Simulation summary

Calculations on IrCp(CO)2 adsorbed on Ir(111) precovered with 3.7 NH per nm² (1.61 nm² surface supercell) with optB88-vdW//rev-vdW-DF2 (remark: the same calculation in rev-vdW-DF2 missed its lab check on clean surfaces; an adsorbate's ring lies on the surface, and has nearly left its metal; the layer has a lower arrangement that the search missed; the search may have missed a lower arrangement of the layer) yield a binding energy to the surface (negative if bound) of -2.84 eV and a ΔE$_{ads}$ relative to the clean surface (positive = weaker adsorption) of 0.61 eV.

Calculations on RhCp(CO)2 adsorbed on Rh(211) precovered with 7.9 NH per nm² (1.78 nm² surface supercell) with r²SCAN+rVV10//rev-vdW-DF2 (remark: the same calculation in rev-vdW-DF2 missed its lab check on clean surfaces; an adsorbate's ring lies on the surface, and has nearly left its metal; the slab's lower magnetic state isn't used) yield a binding energy to the surface (negative if bound) of -3.75 eV.

With RPBE-D3//r²SCAN+rVV10, we obtain for dicobalt hexacarbonyl tert-butylacetylene adsorbed on hydroxylated monoclinic HfO2(-111), with 2.3 terminal OH, 2.3 bridging OH and 2.3 H2O per nm² (0.76 intact molecules per nm²) (remark: not checked against measurements) a ΔE$_{ads}$ (negative means binding) of -0.80 eV.

With RPBE-D3//r²SCAN+rVV10, we obtain for O$_3$ on clean α-Al$_2$O$_3$(1$\bar{1}$02) (0.82 intact molecules per nm²) (remark: the gap nearly closes, so it's sensitive to the cell and method) a ΔE$_{ads}$ (negative means binding) of -1.00 eV.